At the DD-PBE0 on HSE06 geometries level, the (Nb$_{\mathrm{Hf}}$–Zr$_{\mathrm{Hf}}$) defect complex in m-hafnium oxide (charge -1, spin 1, about C1 symmetry, nucleus: Zr with 7 O at 1.99 to 2.28 Å, part of the defect, 3.92 Å from the atom with the most spin) (remark: hardly checked against measurements for such a metal; the isotropic part is numerically unsure by about 3 MHz; the isotropic part lacks core polarization) shows a ⁹¹Zr Fermi contact term A$_{iso}$ of 1.38 MHz.
At the r²SCAN+rVV10 level, the band of the symmetric Hf-N stretch of N bonded to two C and Hf (mixed with the rock of CH3 bonded to N; symmetric N-C stretch of CH3 bonded to N; one mode per cell) at the reacting site after the step La-O-H* + Hf(NMe2)4 → La-O-Hf(NMe2)3* + HNMe2 (earlier: LaCp3 binds at O-H and loses Cp as CpH, then H2O replaces the grafted group's Cp with OH, releasing CpH (twice)) on hydroxylated (101) face of α-cristobalite SiO$_{2}$ with 4.9 OH nm⁻² present as single silanols (1.6 nm² per periodic cell) (remark: not checked against measurements; other bonds also changed, which the equation doesn't show; the product may have lower forms) shows an out-of-plane IR intensity per cell of 0.0 km/mol.